Computed values

We ran r²SCAN+rVV10 on AgBi₂Te₄ (silver bismuth telluride) (space group #166) and found that its net moment is 0.00 μB per atom.
We ran r2SCAN on the Rh-Pd-Be compound Rh₄Pd₂Be₅ (space group #107) and found that its net moment is 0.00 μB per atom.
We ran r2SCAN on LiSr₇GdMg₇O₁₆ (space group #6) (remark: the magnetic order is undecided) and found that its net moment is 0.22 μB per atom.
We ran r2SCAN on Sr₂BiVO₆ (strontium bismuth vanadium oxide) (space group #36) and found that its net moment is 0.00 μB per atom.
When GaAlO₃ (gallium aluminum oxide) (space group #33) is calculated with HSE06, the net moment is 0.00 μB per atom.
We ran r2SCAN on the Zr-Ni-Zn compound ZrNi₃Zn₉ (space group #12) and found that its net moment is 0.00 μB per atom.
When K₂La₂Se₃ (potassium lanthanum selenide) (space group #166) is calculated with vdW-DF-cx, the net moment is 0.00 μB per atom.
We ran r2SCAN on Pd17Se15 (space group Pm-3m) and found that its net moment is 0.00 μB per atom.
When Ni₁₆CuSn₃GePTeSe (space group #107) is calculated with r2SCAN (remark: the magnetic order is undecided), the net moment is 0.02 μB per atom.
We ran r²SCAN+U on PrBi8Fe7(BO3)16 (space group R-3) (remark: 4f moments left out) and found that its net moment is 0.06 μB per atom.
When CrTa₁₆Mo₇O₄₈ (chromium tantalum molybdenum oxide) (space group #1) is calculated with r²SCAN+U (remark: the magnetic order is undecided), the net moment is 0.00 μB per atom.
When Mg9Al (space group P-6m2) is calculated with r2SCAN, the net moment is 0.00 μB per atom.
We ran r2SCAN on GdAg18Rh5F36 (space group C2/m) (remark: the magnetic order is undecided) and found that its net moment is 0.12 μB per atom.
When RbAlTiO₄ (rubidium aluminum titanium oxide) (space group #2) is calculated with r²SCAN+rVV10, the net moment is 0.00 μB per atom.
We ran r2SCAN on Ga₃SnRu₄(BO₃)₈ (space group #2) (remark: the magnetic order is undecided) and found that its net moment is 0.07 μB per atom.
We ran HSE06 on BaSi₃O₇ (space group #4) and found that its net moment is 0.00 μB per atom.
We ran r2SCAN on YAl₃Se₆ (yttrium aluminum selenide) (space group #163) and found that its net moment is 0.00 μB per atom.
When CaGeO3 (space group R-3) is calculated with r2SCAN, the net moment is 0.00 μB per atom.
We ran r2SCAN on NaMgWN₃ (sodium magnesium tungsten nitride) (space group #12) and found that its net moment is 0.00 μB per atom.
We ran r2SCAN on CoIr (space group P-3m1) and found that its net moment is 0.00 μB per atom.
We ran r2SCAN on the Ti-Au compound Ti₅Au₄ (space group #139) and found that its net moment is 0.00 μB per atom.
When Cu(HSO₄)₂ (space group #2) is calculated with r²SCAN+U+rVV10 (remark: the magnetic order is undecided), the net moment is 0.00 μB per atom.
When Zr₄C₃S (space group #194) is calculated with r2SCAN, the net moment is 0.00 μB per atom.
We ran r²SCAN+rVV10 on BaMgGa2 (space group I41/amd) and found that its net moment is 0.00 μB per atom.
When Mg₈Hg₇TcTe₁₆ (magnesium mercury technetium telluride) (space group #160) is calculated with r²SCAN+rVV10, the net moment is 0.00 μB per atom.
When Cs₂K₂Sr₂Ti₃Ta₂O₁₄F₂ (space group #42) is calculated with r²SCAN+rVV10, the net moment is 0.00 μB per atom.
We ran r2SCAN on ScHf₁₃As₁₄ (scandium hafnium arsenide) (space group #173) and found that its net moment is 0.00 μB per atom.
When Mg₂ZnO₃ (magnesium zinc oxide) (space group #36) is calculated with HSE06, the net moment is 0.00 μB per atom.
When Na₃Dy₄Cu₂₄ZnO₃₂ (space group #197) is calculated with r²SCAN+U (remark: 4f moments left out), the net moment is 0.00 μB per atom.
We ran r2SCAN on Pb3Hf2O10 (space group Pca21) and found that its net moment is 0.00 μB per atom.
When the Ta-Ni-Be compound TaNi₅Be₂ (space group #129) is calculated with r2SCAN, the net moment is 0.00 μB per atom.
We ran r2SCAN on HgTiO3 (space group R3c) and found that its net moment is 0.00 μB per atom.